titanium dioxide(B) was studied in PBE, where its shortest Ti–X distance (X in the first shell) equals 1.777 Å and its first-shell Ti bond distance (max.) equals 2.161 Å.